Computed values

Crystal & Space group & System & Method & Remark & Result \\
\hline
Ba2IrO6 & Fm-3m & - & PBEsol & - & K$_{0}$ 65 GPa \\
trigonal Al$_{2}$Ta$_{4}$CN & P-3m1 & S at the N position (SN), substitution level 1/4 & PBEsol & - & substitutional energy 2.80 eV \\
AuBi2Te & R-3m & - & PET-OMat-S (machine-learned potential) & without LO-TO splitting & maximum zone-center phonon frequency (no LO-TO splitting) 110 cm⁻¹ \\
tetragonal Zn$_{3}$Au$_{2}$Nb & P4/mmm & (1 1 0) surface plane, 8.1 Å thin film & HSE06 & - & vacuum work function 4.37 eV \\